First-principles data

Q: What does PBEsol (partly with r2SCAN force constants) + T-matrix and Boltzmann transport give for a nitrogen-for-oxygen substitution in cubic In2O3 ([defect] = 1×10²⁰ cm⁻³, q = -1, ignoring scattering from mobile carriers) (remark: the same calculation in r2SCAN missed its lab check on dopants that give free carriers; the defect's scattering is probably a little low)?
A: The phonon thermal conductivity at 300 K with mean free paths limited to 20 nm by boundary scattering is 3.57 W m⁻¹ K⁻¹, the phonon thermal conductivity at 300 K with mean free paths limited to 100 nm by boundary scattering is 6.01 W m⁻¹ K⁻¹ and the phonon thermal conductivity at 300 K with mean free paths limited to 1000 nm by boundary scattering is 10.1 W m⁻¹ K⁻¹.